Computed values

Interstitial H in NdOCl (P4/nmm) (in the growth that favours it most) was studied in r2SCAN with HSE06 band edges, where its ΔH<sub>f</sub> (E<sub>F</sub> = E<sub>VBM</sub> + E<sub>g</sub>/2) equals 1.46 eV.
Within r2SCAN with HSE06 band edges, the As<sub>Ge</sub> defect in Ca<sub>3</sub>Ge<sub>4</sub> (P6<sub>3</sub>/m) (12i site at (0.09, 0.35, 0.1), under the growth conditions most favorable for the defect) is found to have a ΔH<sub>f</sub> (E<sub>F</sub> = E<sub>VBM</sub> + E<sub>g</sub>/2) of 0.56 eV.
Within r2SCAN with HSE06 band edges, the H<sub>i</sub> defect in AgLa<sub>3</sub>Se<sub>7</sub>Si (P6<sub>3</sub>) (at the defect's most favorable μ limit) is found to have a ΔH<sub>f</sub> (E<sub>F</sub> = E<sub>VBM</sub> + E<sub>g</sub>/2) of 1.80 eV.
The Si<sub>As</sub> defect in As<sub>2</sub>BaF<sub>12</sub> (P1) (Wyckoff 1a (0.9, 0.67, 0.74), at the chemical potential limit that most favors the defect) was studied in r2SCAN+rVV10 with HSE06 band edges (remark: further charges may be stable), where its ΔH<sub>f</sub> (E<sub>F</sub> = E<sub>VBM</sub> + E<sub>g</sub>/2) equals 0.35 eV.
Within r2SCAN+rVV10 with HSE06 band edges, the C<sub>P</sub> defect in CdPSbSn (Cc) (at the defect's most favorable μ limit) is found to have a ΔH<sub>f</sub> (E<sub>F</sub> = E<sub>VBM</sub> + E<sub>g</sub>/2) of 2.70 eV.
Within r2SCAN with HSE06 band edges, the Ca<sub>i</sub> defect in beta-B<sub>4</sub>CaO<sub>7</sub> (at the defect's most favorable μ limit) (remark: further charges may be stable) is found to have a ΔH<sub>f</sub> (E<sub>F</sub> = E<sub>VBM</sub> + E<sub>g</sub>/2) of 8.01 eV.
Within r2SCAN with HSE06 band edges, the V<sub>Ge</sub> defect in ordered Ge<sub>0.5</sub>Si<sub>0.5</sub>S<sub>2</sub> (I-4) (at the defect's most favorable μ limit) (remark: further charges may be stable) is found to have a ΔH<sub>f</sub> (E<sub>F</sub> = E<sub>VBM</sub> + E<sub>g</sub>/2) of 2.29 eV.
Within r2SCAN with HSE06 band edges, the H<sub>i</sub> defect in Ag<sub>2</sub>In<sub>2</sub>S<sub>5</sub>Zn (Cm) (at the defect's most favorable μ limit) is found to have a ΔH<sub>f</sub> (E<sub>F</sub> = E<sub>VBM</sub> + E<sub>g</sub>/2) of 0.94 eV.